Computed values

gas-phase reaction TiF3Cl → TiF2Cl + F; r2SCAN-D4//PBE0-D3(BJ); bond dissociation enthalpy at 298 K 573.8 kJ/mol
the gas-phase reaction ZrF3(OH) → ZrF3 + OH; CCSD(T)//PBE0-D3(BJ) (remark: not checked against measurements); bond dissociation enthalpy at 298 K 540.1 kJ/mol
the gas-phase reaction AsCl2 → AsCl + Cl; r2SCAN-D4//PBE0-D3(BJ); bond dissociation enthalpy at 298 K 315.9 kJ/mol
gas-phase reaction PdMe2(cod) → PdMe(cod) + Me, cod: 1,5-cyclooctadiene; PBE0-D3(BJ) (remark: not checked against measurements); bond dissociation enthalpy at 298 K 230.9 kJ/mol; reaction entropy at 298 K and 1 bar 179 J/(mol K)
the gas-phase reaction BEt2 → BEt + Et; PBE0-D3(BJ) (remark: not checked against measurements); bond dissociation enthalpy at 298 K 325.8 kJ/mol; reaction entropy at 298 K and 1 bar 176 J/(mol K)
gas-phase reaction TiI → Ti + I; CCSD(T)//PBE0-D3(BJ) (remark: a ground state's spin is unsure); bond dissociation enthalpy at 298 K 270.7 kJ/mol
gas-phase reaction Sn(iPr)(NMe2)3 → Sn(iPr)(NMe2)2 + NMe2; r2SCAN-D4//PBE0-D3(BJ) (remark: not checked against measurements); bond dissociation enthalpy at 298 K 200.2 kJ/mol
gas-phase reaction BCl2(Me-amd) → BCl(Me-amd) + Cl, Me-amd: N,N'-dimethylacetamidinato; CCSD(T)//PBE0-D3(BJ) (remark: not checked against measurements); bond dissociation enthalpy at 298 K 429.6 kJ/mol
gas-phase reaction Sn(CH2Ph)Cl3 → SnCl3 + CH2Ph; r2SCAN-D4//PBE0-D3(BJ); bond dissociation enthalpy at 298 K 202.2 kJ/mol
the gas-phase reaction AlEt3(py) → AlEt3 + pyridine, py: pyridine; ωB97M(2)//PBE0-D3(BJ) (remark: this method missed its lab check); bond dissociation enthalpy at 298 K 113.8 kJ/mol
gas-phase reaction InCl3(NHMe2) → InCl3 + HNMe2; ωB97M-V//PBE0-D3(BJ) (remark: this method missed its lab check); bond dissociation enthalpy at 298 K 145.6 kJ/mol; Gibbs energy of reaction at 298 K and 1 bar 98 kJ/mol; Gibbs energy of reaction at 500 K and 1 bar 64 kJ/mol; Gibbs energy of reaction at 700 K and 1 bar 30 kJ/mol
gas-phase reaction BMe2Br → BMe2 + Br; ωB97M(2)//PBE0-D3(BJ) (remark: not checked against measurements); bond dissociation enthalpy at 298 K 446.9 kJ/mol